[r2SCAN meta-GGA] PtAl2 (Fm-3m), free-standing 0.21 nm thick (110) film, 1 atomic layer (remark: this method missed its lab check on elements' work functions): work function = 4.46 eV
[PBEsol on rescaled r²SCAN geometries] Pt2Si (I4/mmm), free-standing 1.09 nm diameter [100] nanowire, 24 atoms per repeat, as Pt16Si8 (remark: this method missed its lab check on elements' work functions): work function = 5.16 eV
[RPBE on rescaled r²SCAN geometries] HfN (Fm-3m), free-standing 1.75 nm thick (110) film, 11 atomic layers (remark: this method missed its lab check on elements' work functions): work function = 3.66 eV
[PBEsol on rescaled r²SCAN geometries] palladium monosilicide (Pnma), freestanding nanowire (growth direction [001], diameter 0.61 nm), modeled as a periodic Pd6Si6 cell of 12 atoms (remark: this method missed its lab check on elements' work functions): work function = 4.84 eV